Simulation summary

| formula | space group | case | functional | result |
|---|---|---|---|---|
| YTiGe | P4/nmm | (101) surface, ending in half a plane of Ge over Ti | r2SCAN | outward relaxation of surface Ge atoms relative to the slab center -0.18 Å |
| SnSO4 | Pnma | (001) surface, ending in 2 O over Sn and S | r²SCAN+rVV10 | outward relaxation of surface O atoms relative to the slab center -0.13 Å |
| HgNO3I (001) | Pnma | terminated by I over 2 O | r²SCAN+rVV10 | outward relaxation of surface I atoms relative to the slab center 0.04 Å |
| Mg4MnO5 | C2/m | (201) surface, ending in half a plane of O over Mg and O | r²SCAN+U | outward relaxation of surface O atoms relative to the slab center 0.08 Å |
| Bi2Au2Ca3 (100) | Cmmm | terminated by Bi2Au2Ca3 over Bi2Au2Ca3 | r²SCAN+rVV10 | outward relaxation of surface Au atoms relative to the slab center 0.12 Å; outward relaxation of surface Bi atoms relative to the slab center 0.19 Å |
| AsTeSe (51-2) | C2/m | terminated by As (out of AsTeSe) over TeSe (out of AsTeSe) and AsTeSe | r²SCAN+rVV10 | outward relaxation of surface As atoms relative to the slab center -0.16 Å |
| Cu3PSe4 (001) | I-42m | terminated by a half layer of Cu over 2 Se | r2SCAN | outward relaxation of surface Cu atoms relative to the slab center -1.10 Å |
| In4MgSc3 (114) | I4/mmm | terminated by In4MgSc3 over In4MgSc3 | r2SCAN | outward relaxation of surface In atoms relative to the slab center 0.10 Å; outward relaxation of surface Mg atoms relative to the slab center 0.14 Å |